First-principles data

r2SCAN gives CaMg2Al2 (space group I4/mmm) a volume-normalised absorption cross-section of a small spherical particle in water over 400–700 nm of 16 μm²/μm³ and a volume-normalised absorption cross-section of a small spherical particle in water over 700–1350 nm of 4.8 μm²/μm³. r2SCAN predicts that monoclinic Rh₆IrPd (space group #12) has a volume-normalised absorption cross-section of a small spherical particle in water over 400–700 nm of 6.5 μm²/μm³ and a volume-normalised absorption cross-section of a small spherical particle in water over 700–1350 nm of 1.4 μm²/μm³. r2SCAN gives hexagonal LaYZn₂Ge₂ (space group #194) a volume-normalised absorption cross-section of a small spherical particle in water over 400–700 nm of 12 μm²/μm³ and a volume-normalised absorption cross-section of a small spherical particle in water over 700–1350 nm of 3.2 μm²/μm³. r2SCAN predicts that monoclinic Ag₅SnSe₆ (space group #12) has a volume-normalised absorption cross-section of a small spherical particle in water over 400–700 nm of 22 μm²/μm³ and a volume-normalised absorption cross-section of a small spherical particle in water over 700–1350 nm of 9.4 μm²/μm³. r2SCAN gives tetragonal Y₅Rh₂Sn (space group #140) a volume-normalised absorption cross-section of a small spherical particle in water over 400–700 nm of 17 μm²/μm³ and a volume-normalised absorption cross-section of a small spherical particle in water over 700–1350 nm of 6.1 μm²/μm³. r2SCAN+rVV10 predicts that orthorhombic BaCuSb₃ (space group #63) has a volume-normalised absorption cross-section of a small spherical particle in water over 400–700 nm of 14 μm²/μm³ and a volume-normalised absorption cross-section of a small spherical particle in water over 700–1350 nm of 4.4 μm²/μm³. r2SCAN predicts that Tm2Mo3Si4 (space group P21/c) has a volume-normalised absorption cross-section of a small spherical particle in water over 400–700 nm of 12 μm²/μm³ and a volume-normalised absorption cross-section of a small spherical particle in water over 700–1350 nm of 4.9 μm²/μm³. r2SCAN predicts that Y2Ni3CuGa4 (space group P-4m2) has a volume-normalised absorption cross-section of a small spherical particle in water over 400–700 nm of 25 μm²/μm³ and a volume-normalised absorption cross-section of a small spherical particle in water over 700–1350 nm of 5.6 μm²/μm³. r2SCAN predicts that Dy2Al3Ge4 (space group Cmce) has a volume-normalised absorption cross-section of a small spherical particle in water over 400–700 nm of 9.1 μm²/μm³ and a volume-normalised absorption cross-section of a small spherical particle in water over 700–1350 nm of 2.9 μm²/μm³. r2SCAN gives monoclinic Nb₂VW₈ (space group #12) a volume-normalised absorption cross-section of a small spherical particle in water over 400–700 nm of 11 μm²/μm³ and a volume-normalised absorption cross-section of a small spherical particle in water over 700–1350 nm of 4.2 μm²/μm³. r2SCAN predicts that monoclinic AgBiO(AsO₄) (space group #15) has a volume-normalised absorption cross-section of a small spherical particle in water over 400–700 nm of 7.7 μm²/μm³ and a volume-normalised absorption cross-section of a small spherical particle in water over 700–1350 nm of 11 μm²/μm³. r2SCAN gives monoclinic RhZnAl₃ (space group #14) a volume-normalised absorption cross-section of a small spherical particle in water over 400–700 nm of 8.0 μm²/μm³ and a volume-normalised absorption cross-section of a small spherical particle in water over 700–1350 nm of 2.8 μm²/μm³.